First-principles data

[HSE06 on r²SCAN geometries] a-InGaZnO (In:Ga:Zn = 2:1:1), Zn atom (bonded to 4 O at 1.86 to 2.11 Å), defect-free, quenched sample 3 (remark: such values missed their lab check; a learned potential made the glass; the sign means little, as η is near 1): ⁶⁷Zn NMR quadrupolar coupling parameter C_Q = -27.3 MHz
[HSE06 on r²SCAN geometries] amorphous indium-zinc oxide (1:3 In:Zn), Zn atom (bonded to 4 O at 1.94 to 2.04 Å), defect-free, quenched sample 2 (remark: such values missed their lab check; a learned potential made the glass): ⁶⁷Zn NMR quadrupolar coupling parameter C_Q = 15.3 MHz
[r²SCAN] InGaZnO₄ (amorphous, low density, 5.24 g/cm³), Zn atom (bonded to 3 O; to 4 O without the defect; 1.57 Å from the defect) at an O vacancy (charge 0; the missing O was bonded to 1 Ga and 2 Zn; nearest metals Zn at 1.4 Å, Zn at 1.6 Å, Ga at 1.6 Å, Zn at 3.5 Å and Ga at 3.6 Å) (remark: such values missed their lab check; a learned potential made the glass): ⁶⁷Zn NMR quadrupolar coupling parameter C_Q = -10.5 MHz, η (EFG) = 0.21
[r²SCAN] amorphous Ga-Zn oxide (Ga:Zn = 2:1), Zn atom (bonded to 4 O; 4.00 Å from the defect) (the lower in coupling of 2 such) at an O vacancy (charge 0; the missing O was bonded to 3 Ga; nearest metals Ga at 1.4 Å, Ga at 1.6 Å, Ga at 2.3 Å, Ga at 3.4 Å and Zn at 3.4 Å) (remark: such values missed their lab check; a learned potential made the glass): ⁶⁷Zn NMR quadrupolar coupling parameter C_Q = -28.6 MHz, η (EFG) = 0.62